First-principles data

At the r2SCAN+rVV10 level, a short-circuited TaN(111)/HfO$_2$(001)/TaN(111) capacitor with Ta-terminated electrodes and monoclinic P21/c HfO$_2$ (8 cation planes thick, clamped to the polar phase's lattice, twofold axis a along the polar phase's long axis, rock-salt TaN strained to fit the film, abrupt single-domain model, at the narrower of its two interfaces) (remark: not checked against measurements; the film reconstructed here) shows an areal number density of film O to electrode Ta contacts of 19.1 per nm², a shortest O(film)–Ta(electrode) distance of 2.07 Å, an average O(film)–Ta(electrode) bond length of 2.22 Å, an areal number density of film Hf to electrode Ta contacts of 29.3 per nm², a shortest Hf(film)–Ta(electrode) distance of 2.80 Å and an average Hf(film)–Ta(electrode) bond length of 3.33 Å.